Crystal & Case & Theory & Result \\
\hline
the fourth transition state in the aqueous cleavage of the Si-Ge bond of Si(GeH3)(OH)2-GeH3 (a cluster model of SiGe) by HF with HCl & 3 further explicit waters, etchant at 1 mol/L, its parts already together, associative path; at this point: 2 H transfers & ωB97M-V/SMD//B3LYP-D4 & IAO charge on the central Si atom 1.60 e; IAO partial charge of the leaving germanium atom -0.17 e \\
second transition state for hydrolysis of the Si–Ge bond in the SiGe cluster model Si(GeH$_{3}$)(OH)$_{2}$-GeH$_{3}$ in water & 1 further explicit water, in pure water, direct path with no adduct; at this point: H transfer & ωB97M-V/SMD//B3LYP-D4 & IAO charge on the central Si atom 1.58 e; IAO partial charge of the leaving germanium atom -0.38 e \\
second intermediate in the aqueous cleavage of the Si-H bond of Si(SiH3)(OH)2-H (a cluster model of silicon) by NH2O⁻ & 3 further explicit waters, etchant at 1 mol/L, associative path; at this point: with the bond broken and a new group on the center & ωB97M-V/SMD//B3LYP-D4 & IAO charge on the central Si atom 1.50 e; IAO partial charge of the leaving hydrogen atom -0.53 e \\
the third intermediate in the aqueous cleavage of the Si-Si bond of SiF3-SiH(SiH3)2 (a cluster model of silicon) by OH⁻ & 3 further explicit waters, etchant at 1 mol/L, associative path; at this point: with the bond broken and a new group on the center & ωB97M-V/SMD//B3LYP-D4 & IAO charge on the central Si atom 2.06 e; IAO partial charge of the leaving silicon atom -0.40 e; Si-O Wiberg bond order (new bond) 1.01 \\
fourth transition state in the aqueous cleavage of the Si-O bond of SiF$_{3}$-OSi(OH)$_{3}$ (a cluster model of SiO$_{2}$) by H$_{3}$PO$_{4}$ & 1 further explicit water, etchant at 1 mol/L, associative path; at this point: Si-O breaks & ωB97M-V/SMD//B3LYP-D4 & IAO charge on the central Si atom 2.05 e; IAO partial charge of the leaving oxygen atom -0.90 e \\
third transition state in the aqueous cleavage of the Si-Sb bond of SiF3-SbH2 (a cluster model of antimony-doped silicon) by water & 3 further explicit waters, in pure water, associative path; at this point: 3 H transfers & ωB97M-V/SMD//B3LYP-D4 & IAO charge on the central Si atom 2.10 e; IAO partial charge of the leaving antimony atom -0.27 e \\
intermediate in the aqueous cleavage of the Si-Si bond of SiH2(SiH3)-SiH3 (a cluster model of silicon) by water & 6 further explicit waters, in pure water, direct path with no adduct; at this point: with the bond broken and a new group on the center & ωB97M-V/SMD//B3LYP-D4 & IAO charge on the central Si atom 0.83 e; IAO partial charge of the leaving silicon atom -0.18 e; Si-O Wiberg bond order (new bond) 0.74 \\
third transition state in the aqueous cleavage of the Si-Si bond of SiH-Si at a corner of a ten-atom cage cut from silicon and capped with H, as on a (111) face (a cluster model of silicon) by OH⁻ & 3 further explicit waters, etchant at 1 mol/L, associative path; at this point: H transfer & ωB97M-V/SMD//B3LYP-D4 & IAO charge on the central Si atom 0.71 e; IAO partial charge of the leaving silicon atom -0.08 e \\